| Formula | Space group | Theory | Remark | Highest Γ-point phonon frequency [cm⁻¹] |
|---|---|---|---|---|
| rhombohedral Ir₃Co₂ | #166 | PET-OMat-S (machine-learned potential) | without LO-TO splitting | 257 |
| monoclinic Sn₃Pt₂S₁₀ | #12 | rVV10 | without LO-TO splitting | 327 |